formula	symmetry	case	method	near-Fermi-level density of states (DOS, window half-width ≈ 0.4 eV) [states/eV per atom]
Hf5Si3	P63/mcm	Zr substituting for Hf (15-fold site), 5% Zr	BEEF-vdW	0.514
CaGa₂Sn	Pnma, orthorhombic	germanium at the tin position (Ge_Sn), 1-in-8 replacement	vdW-DF2	0.282